Calculated properties

Calculations on atomic hydrogen adsorbed on the Al-terminated (100) surface of RuAl with 3.7 preadsorbed N(CH<sub>3</sub>)<sub>2</sub> per nm² (cell cross-section 1.07 nm^2) with rev-vdW-DF2 (remark: the layer has a lower arrangement that the search missed) yield a shortest bond from adsorbate H to surface Ru of 1.67 Å.